Computed values

Q: What does RPBE give for a single Pd adatom at an A step (with a square microfacet) of Re(0001) (remark: the same calculation in r2SCAN+rVV10 missed its lab check on barriers)?
A: The hopping barrier on the upper terrace is 0.306 eV, the hopping barrier along the step's foot is 0.709 eV, the barrier for descending the step by a hop, from its upper edge is 0.427 eV, the Ehrlich-Schwoebel barrier by a hop (descent saddle less terrace saddle) is 0.090 eV, the barrier for descending the step by exchange, from its upper edge is 0.920 eV and the Ehrlich-Schwoebel barrier by exchange (descent saddle less terrace saddle) is 0.583 eV.